At the r2SCAN meta-GGA level, NbO(AsO4) (space group P4/n) shows an electronic contribution to the dielectric constant from r2SCAN of 4.07.

According to r2SCAN meta-GGA, the (010) surface of Pb7CuTi15NbO40 (space group Cm) has a γ_surf of 0.8 J/m2.